First-principles data

- free-standing 2H-WSe2 monolayer with Pd at the W site: rev-vdW-DF2 (remark: such values missed their lab check) transition level above valence band (-1/-2) 1.99 eV, transition level below conduction band (-1/-2) -0.39 eV, transition level relative to the vacuum level (-1/-2) -3.32 eV
- SiH3Cl adsorbed on Mo(321): detailed balance with unit sticking on rev-vdW-DF2 (remark: this method missed its lab check on binding energies; some starts fell apart, so it may be short-lived) log10 of the desorption rate constant in s⁻¹ (200 °C) -7.8, log10 of the desorption rate constant in s⁻¹ (300 °C) -3.6, log10 of the desorption rate constant in s⁻¹ (400 °C) -0.7